With r²SCAN+rVV10, we obtain for monoclinic P21/c Hf0.5Zr0.5O2 doped with 6.25% Sn on the cation sites (clamped to the polar phase's (111) plane at -2% biaxial strain, in its own lowest orientation, one quasi-random Hf15Zr15Sn2O64 cell) (remark: the monoclinic phase is strongly distorted) an effective coordination number of Sn of 5.8, a mean bond length of Sn of 2.062 Å, an effective coordination number of Hf of 6.4, a mean bond length of Hf of 2.110 Å, an effective coordination number of Zr of 6.3 and a mean bond length of Zr of 2.120 Å.